Simulation summary

BaSr7Ga4Nb4O24 (space group P-4) by PBE0, of the electrons alone, at long wavelengths -> birefringence Δn 0.005, n 2.043
LiInAlGeSb (space group R3m) by r2SCAN+rVV10 -> calculated density 4.70 g/cc, signed distance to the hull of all other phases (positive above) 25 meV per atom, atomization energy per atom 3.24 eV atom⁻¹
Na5C4S2 (space group Cmcm), (010) facet, alt. termination by r²SCAN -> surface formation energy 0.33 J/m2
Ba2HfTiO6 (space group Fm-3m) by G₀W₀@r2SCAN (with r2SCAN's spin-orbit coupling added) -> calculated minimum direct band gap (G0W0+SOC) 4.32 eV, lowest direct bandgap relative to the fundamental bandgap (one-shot GW with spin-orbit interaction) 0.00 eV
AgAl3 (space group Pm-3m) by r²SCAN -> modulus of rigidity 29 GPa, Young's modulus E 80 GPa
RhTiTaO6 (space group P4_2nm) by r2SCAN+U -> modulus of rigidity 95 GPa, Young's modulus E 253 GPa
ZnGa2GeN4 (space group I-42m) by r²SCAN -> calculated density 6.07 g/cc, signed distance to the hull of all other phases (positive above) 6 meV per atom, atomization energy per atom 4.23 eV atom⁻¹
La3YIn4Bi4Sb4 (space group Pm), (001) facet by r2SCAN+rVV10 -> surface formation energy 0.83 J/m2
MgIn2SnP4 (space group I-42m) by HSE06 -> calculated band gap 1.81 eV
Li2Ti3Fe2Co2Ge3 (space group Imm2) by r2SCAN+rVV10 -> ΔHf -0.40 eV atom⁻¹
InCrS3 (space group R-3) by HSE06 -> calculated Eg (direct) 2.24 eV, calculated band gap including spin-orbit coupling 2.18 eV
CsAgTe (space group R3m) by r2SCAN+rVV10 -> cell volume per atom 38.8 Å3/atom
TaVO5 (space group P2_1/c) by r2SCAN+U+rVV10 -> ΔHf -2.73 eV atom⁻¹
Ge6W8Mo3As6Te5Se2S15 (space group P3) by Boltzmann equation in r2SCAN+rVV10 -> r2SCAN BTE coherent share of κ_lat at room temperature 2.00 %, mean phonon Γ/ω at room temperature (r2SCAN BTE) 0.60 %, mean phonon thermal conductivity κph at room temperature calculated using r2SCAN with van der Waals corrections 22.6 W/(m K)
Zr4C3 (space group C2/c), spin-orbit: if heavy by r²SCAN -> line resistivity at 8 nm linewidth and 300 K (square cross-section, r2SCAN with any spin-orbit coupling correction) 44.6 micro-ohm cm
Nb2O5 (niobia) (space group C2) by r²SCAN -> ΔHf -2.54 eV atom⁻¹; vs lab value: Nb2O5 (phase not stated): formation enthalpy = -1940 kJ/mol, or -2.87 eV/atom (298 K)